When the reaction SiH2N(C(CH3)(NCH3))(CH3)* → Me-amd* + SiH2* on Sc/Si-terminated ScSi(010) (axes c < a < b) (Me-amd: N,N'-dimethylacetamidinate) is calculated with rev-vdW-DF2 (remark: the program warned about an electronic state), the N-Si separation at the saddle point for the dissociating bond is 2.26 Å, the ν_imag of the transition state (magnitude, slab frozen) is 180 cm-1, the q_Bader(ads) at the TS is -1.12 e and the zero-point energy correction to the forward activation energy is -0.02 eV.
We ran rev-vdW-DF2 on the decomposition of adsorbed SiI2N(C(CH3)(NCH3))(CH3) to adsorbed Me-amd and SiI2 on Si-terminated MnP-type RhSi(011) (lattice parameters b < a < c) (Me-amd: N,N'-dimethylacetamidinate) and found that its N-Si separation at the saddle point for the dissociating bond is 2.10 Å, its ν_imag of the transition state (magnitude, slab frozen) is 92 cm-1, its q_Bader(ads) at the TS is -0.32 e and its zero-point energy correction to the forward activation energy is -0.02 eV.
When SiClN(CH3)2* decomposition to N(CH3)2* + SiCl* on an Si-terminated PtSi(011) slab with axes labelled so that b < a < c is calculated with rev-vdW-DF2, the N-Si separation at the saddle point for the dissociating bond is 2.74 Å, the ν_imag of the transition state (magnitude, slab frozen) is 102 cm-1, the q_Bader(ads) at the TS is -0.15 e and the zero-point energy correction to the forward activation energy is -0.05 eV.
We ran rev-vdW-DF2 on SiIN(C(CH3)(NCH3))(CH3)* → Me-amd* + SiI* on the Si-terminated NiSi2(111) surface (Me-amd: N,N'-dimethylacetamidinate) (remark: a lower path, on which other bonds change too, may exist) and found that its N-Si separation at the saddle point for the dissociating bond is 2.81 Å, its ν_imag of the transition state (magnitude, slab frozen) is 84 cm-1, its q_Bader(ads) at the TS is -0.69 e and its zero-point energy correction to the forward activation energy is -0.06 eV.
When SiI2N(C(CH3)(NCH3))(CH3)* → Me-amd* + SiI2* on the Si-terminated CoSi2(111) surface (Me-amd: N,N'-dimethylacetamidinate) is calculated with rev-vdW-DF2, the N-Si separation at the saddle point for the dissociating bond is 2.44 Å, the ν_imag of the transition state (magnitude, slab frozen) is 114 cm-1, the q_Bader(ads) at the TS is -0.52 e and the zero-point energy correction to the forward activation energy is -0.02 eV.
We ran rev-vdW-DF2 on the reaction SiH3N(CH3)2* → N(CH3)2* + SiH3* on Ni/Si-terminated NiSi(111) precovered with 2.6 Si per nm² (1.16 nm² cell) and found that its N-Si separation at the saddle point for the dissociating bond is 2.02 Å, its ν_imag of the transition state (magnitude, slab frozen) is 207 cm-1, its q_Bader(ads) at the TS is -0.30 e and its zero-point energy correction to the forward activation energy is -0.04 eV.
We ran rev-vdW-DF2 on SiClN(CH3)2(ads) → N(CH3)2(ads) + SiCl(ads) on C54-phase TiSi2(111) with Si termination and found that its N-Si separation at the saddle point for the dissociating bond is 2.13 Å, its ν_imag of the transition state (magnitude, slab frozen) is 24 cm-1, its q_Bader(ads) at the TS is -0.78 e and its zero-point energy correction to the forward activation energy is -0.02 eV.
When splitting of SiH3N(CH3)2* into co-products N(CH3)2* and SiH3* on the (110) face of tungsten is calculated with rev-vdW-DF2 (remark: it probably has a faster way to split), the N-Si separation at the saddle point for the dissociating bond is 2.57 Å, the ν_imag of the transition state (magnitude, slab frozen) is 160 cm-1, the q_Bader(ads) at the TS is -0.85 e and the zero-point energy correction to the forward activation energy is -0.07 eV.
We ran rev-vdW-DF2 on the reaction SiF3N(CH3)2* → N(CH3)2* + SiF3* on Ni-terminated δ-Ni2Si(100) (axes b < a < c) (remark: DFT didn't follow the whole path) and found that its N-Si separation at the saddle point for the dissociating bond is 2.39 Å, its ν_imag of the transition state (magnitude, slab frozen) is 244 cm-1, its q_Bader(ads) at the TS is -0.30 e and its zero-point energy correction to the forward activation energy is -0.10 eV.
We ran rev-vdW-DF2 on the elementary step SiBrN(CH3)2* + * → N(CH3)2* + SiBr* on tetragonal WSi2(112) with Si termination and found that its N-Si separation at the saddle point for the dissociating bond is 2.50 Å, its ν_imag of the transition state (magnitude, slab frozen) is 42 cm-1, its q_Bader(ads) at the TS is -0.76 e and its zero-point energy correction to the forward activation energy is -0.04 eV.
We ran rev-vdW-DF2 on the dissociation of SiCl2N(C(CH3)(NCH3))(CH3)* into Me-amd* and SiCl2* on Ru/Si-terminated RuSi(110) (CsCl structure) (Me-amd: N,N'-dimethylacetamidinate) and found that its N-Si separation at the saddle point for the dissociating bond is 2.78 Å, its ν_imag of the transition state (magnitude, slab frozen) is 71 cm-1, its q_Bader(ads) at the TS is -0.41 e and its zero-point energy correction to the forward activation energy is -0.02 eV.
When the decomposition of adsorbed SiH2N(C(CH3)(NCH3))(CH3) to adsorbed N,N'-dimethylacetamidinate and adsorbed SiH2 over Ni(111) (Me-amd: N,N'-dimethylacetamidinate) is calculated with rev-vdW-DF2, the N-Si separation at the saddle point for the dissociating bond is 2.55 Å, the ν_imag of the transition state (magnitude, slab frozen) is 145 cm-1, the q_Bader(ads) at the TS is 0.02 e and the zero-point energy correction to the forward activation energy is -0.05 eV.
We ran rev-vdW-DF2 on the reaction SiN(CH3)2* → N(CH3)2* + Si* on Si-terminated ZrSi2(021) (axes c < a < b) and found that its N-Si separation at the saddle point for the dissociating bond is 2.31 Å, its ν_imag of the transition state (magnitude, slab frozen) is 69 cm-1, its q_Bader(ads) at the TS is -0.76 e and its zero-point energy correction to the forward activation energy is -0.02 eV.
We ran rev-vdW-DF2 on SiN* → N* + Si* on the Si-terminated (10-12) surface of TaSi2 and found that its N-Si separation at the saddle point for the dissociating bond is 3.93 Å, its ν_imag of the transition state (magnitude, slab frozen) is 64 cm-1, its q_Bader(ads) at the TS is -1.51 e and its zero-point energy correction to the forward activation energy is -0.01 eV.
We ran rev-vdW-DF2 on the formation of N(CH3)2* and SiBr2* from SiBr2N(CH3)2* on (10-11)-oriented hexagonal MoSi2 with a terminating Si layer (remark: the saddle has no imaginary mode on a rigid slab; the barrier may be too low, as DFT didn't follow the whole path) and found that its N-Si separation at the saddle point for the dissociating bond is 2.95 Å, its q_Bader(ads) at the TS is -0.82 e and its zero-point energy correction to the forward activation energy is -0.05 eV.
When the decomposition of adsorbed SiH3N(C(CH3)(NCH3))(CH3) to adsorbed N,N'-dimethylacetamidinate and adsorbed SiH3 over Ru(10-15) (Me-amd: N,N'-dimethylacetamidinate) is calculated with rev-vdW-DF2 (remark: it probably has a faster way to split; further bonds break past the saddle), the N-Si separation at the saddle point for the dissociating bond is 2.69 Å, the ν_imag of the transition state (magnitude, slab frozen) is 254 cm-1, the q_Bader(ads) at the TS is -0.49 e and the zero-point energy correction to the forward activation energy is -0.08 eV.